InGaZnO4 (R3m) with Ti on 4% of the Zn sites (4.9×10²⁰ cm⁻³) (crystal with Ga and Zn in separate layers, periodic array of neutral dopants, at the undoped r2SCAN lattice, site symmetry 3m) was studied in DFT-r2SCAN (remark: not checked against measurements), where its mean nearest-neighbor distance of Ti equals 1.857 Å, its shortest nearest-neighbor distance of Ti equals 1.856 Å, its longest nearest-neighbor distance of Ti equals 1.858 Å, its displacement of Ti from the lattice site equals 0.04 Å and its mean nearest-neighbor distance of the replaced atom in the undoped host equals 1.987 Å.